crystal, space group, system, functional, remark, highest phonon wavenumber at q = 0 (without LO–TO splitting) [cm⁻¹]
Zn2SSe, I-42d, "+1% biaxial strain in the (110) plane, other dimensions held", r2SCAN, without LO-TO splitting, 302